Computed values

a shorted capacitor of polar (Pca21) Hf0.5Zr0.5O2 (001) between Mo(110) electrodes (8 cation planes thick, ordered alloy, bcc Mo strained to fit the film, abrupt single-domain model, polarization counted from cubic fluorite, with La in place of all the outermost cations and 1/2 O removed for each outermost cation at its top interface, polarized toward the top interface) was studied in LDA on r2SCAN+rVV10 geometries (remark: not checked against measurements), where its Ez in the film (+z along the out-of-plane polarization) equals -0.4 MV/cm.
a short-circuited TiC(001)/KNbO3(001)/TiC(001) heterostructure with KNbO3 in the tetragonal P4mm phase (16 cation planes thick, ending in NbO2 below and KO above, rock-salt TiC strained to fit the film, abrupt single-domain model, polarized away from the top interface) was studied in PBEsol on r2SCAN+rVV10 geometries (remark: not checked against measurements; the electrode is strained by up to 8.1%; sensitive to the k-mesh; carriers spilled into the film in r2SCAN+rVV10, so barriers and fields reflect a pinned band edge, not the interface), where its Ez in the film (+z along the out-of-plane polarization) equals -1.8 MV/cm.
Within RPBE on r2SCAN+rVV10 geometries, a shorted SrNbO3(001)/KNbO3(001)/SrNbO3(001) MFM stack (tetragonal P4mm ferroelectric, NbO2 electrode termination) (17 cation planes thick, ending in KO, cubic perovskite SrNbO3 strained to fit the film, abrupt single-domain model, polarity named as it started) (remark: not checked against measurements; the film lost most of its polarization as it relaxed; sensitive to the k-mesh; carriers spilled into the film in r2SCAN+rVV10, so barriers and fields reflect a pinned band edge, not the interface; rough, as the potential in the film isn't linear) is found to have an Ez in the film (+z along the out-of-plane polarization) of 0.0 MV/cm.
a parallel-plate capacitor of wurtzite-type Al0.67Sc0.33N(0001) with both V(001) plates grounded (8 cation planes thick, ordered alloy with zigzag chains of the rarer cation, bcc V strained to fit the film, single domain) was studied in LDA on r2SCAN+rVV10 geometries (remark: not checked against measurements; the electrode is strained by up to 5.4%; an interface reacted; a band edge is near the Fermi level in r2SCAN+rVV10, so carriers may spill into the film), where its Ez in the film (+z along the out-of-plane polarization) equals -4.2 MV/cm.
a shorted capacitor of tetragonal (P4mm) PbTiO3 (001) between RuO2-ended SrRuO3(001) electrodes (17 cation planes thick, ending in PbO, cubic perovskite SrRuO3 strained to fit the film, abrupt single-domain model) was studied in LDA on r2SCAN+rVV10 geometries (remark: not checked against measurements; a band edge is near the Fermi level in r2SCAN+rVV10, so carriers may spill into the film), where its Ez in the film (+z along the out-of-plane polarization) equals -3.6 MV/cm.
a shorted capacitor of tetragonal (P4mm) BaTiO3 (001) between RuO2-ended SrRuO3(001) electrodes (17 cation planes thick, ending in BaO, cubic perovskite SrRuO3 strained to fit the film, abrupt single-domain model, with Sr in place of all the outermost cations at its top interface, polarized away from the top interface) was studied in RPBE on r2SCAN+rVV10 geometries (remark: not checked against measurements; sensitive to spin; a band edge may be pinned at the Fermi level), where its Ez in the film (+z along the out-of-plane polarization) equals -2.3 MV/cm.
a short-circuited TiN(001)/PbTiO3(001)/TiN(001) heterostructure with PbTiO3 in the tetragonal P4mm phase (17 cation planes thick, ending in PbO, rock-salt TiN strained to fit the film, abrupt single-domain model) was studied in r2SCAN+rVV10 (remark: not checked against measurements; the electrode is strained by up to 8.1%; carriers spilled into the film in r2SCAN+rVV10, so barriers and fields reflect a pinned band edge, not the interface), where its Ez in the film (+z along the out-of-plane polarization) equals 0.2 MV/cm.
the short-circuited Al(111)/Pca2_1-ZrO2(001)/Al(111) heterostructure (8 cation layers, mismatch taken up by straining the fcc Al, abrupt interfaces, no domain walls, P = 0 taken at cubic fluorite) was studied in r2SCAN+rVV10 (remark: not checked against measurements; the electrode is strained by up to 6.5%), where its Ez in the film (+z along the out-of-plane polarization) equals 0.4 MV/cm.
Within LDA on r2SCAN+rVV10 geometries, the short-circuited W(110)/Pca2_1-Hf0.5Zr0.5O2(001)/W(110) heterostructure (8-cation-plane ordered alloy film, ε_biaxial = -2%, W (bcc) strained to match, abrupt contacts, single-domain state, P vs. cubic fluorite) (remark: not checked against measurements) is found to have an Ez in the film (+z along the out-of-plane polarization) of 1.1 MV/cm.
Within PBEsol on r2SCAN+rVV10 geometries, a shorted capacitor of polar (Pca21) HfO2 (001) between Ag(111) electrodes (8 cation planes thick, fcc Ag strained to fit the film, abrupt single-domain model, polarization counted from cubic fluorite) (remark: not checked against measurements) is found to have an Ez in the film (+z along the out-of-plane polarization) of -2.2 MV/cm.
the short-circuited Cu(111)/Pca2_1-Hf0.5Zr0.5O2(001)/Cu(111) heterostructure (ferroelectric: ordered alloy, 8 cation layers, single domain, electrodes: FCC Cu strained to the ferroelectric, interfaces: abrupt, polarization reference: cubic fluorite) was studied in LDA on r2SCAN+rVV10 geometries (remark: not checked against measurements), where its Ez in the film (+z along the out-of-plane polarization) equals 2.3 MV/cm.
Within r2SCAN+rVV10, a tetragonal PbTiO3(001) thin film (space group P4mm) with platinum (001) top and bottom electrodes shorted together (film: 17 cation layers, termination: PbO, biaxial strain: -1%, electrodes: Pt (fcc) strained to the film, model: abrupt single-domain) (remark: not checked against measurements) is found to have an Ez in the film (+z along the out-of-plane polarization) of -1.2 MV/cm.
Within PBEsol on r2SCAN+rVV10 geometries, a tetragonal BaTiO3(001) thin film (space group P4mm) with palladium (001) top and bottom electrodes shorted together (16 cation planes from TiO2 at the bottom to BaO at the top, Pd (fcc) strained to the film's in-plane cell, sharp-interface monodomain model, P directed bottom to top after flipping spontaneously) (remark: not checked against measurements) is found to have an Ez in the film (+z along the out-of-plane polarization) of 0.5 MV/cm.
a tetragonal BaTiO3(001) thin film (space group P4mm) with gold (001) top and bottom electrodes shorted together (17 cation planes thick, ending in BaO, fcc Au strained to fit the film, abrupt single-domain model) was studied in RPBE on r2SCAN+rVV10 geometries (remark: not checked against measurements), where its Ez in the film (+z along the out-of-plane polarization) equals -1.5 MV/cm.
Within PBEsol on r2SCAN+rVV10 geometries, a shorted capacitor of wurtzite GaN (0001) between Rh(111) electrodes (8 cation planes thick, fcc Rh strained to fit the film, abrupt single-domain model) (remark: not checked against measurements) is found to have an Ez in the film (+z along the out-of-plane polarization) of 0.9 MV/cm.
Within PBEsol on r2SCAN+rVV10 geometries, a tetragonal PbTiO3(001) thin film (space group P4mm) with silver (001) top and bottom electrodes shorted together (17 cation planes thick, ending in TiO2, fcc Ag strained to fit the film, abrupt single-domain model) (remark: not checked against measurements; the electrode is strained by up to 5.0%; carriers spilled into the film in r2SCAN+rVV10, so barriers and fields reflect a pinned band edge, not the interface) is found to have an Ez in the film (+z along the out-of-plane polarization) of -3.4 MV/cm.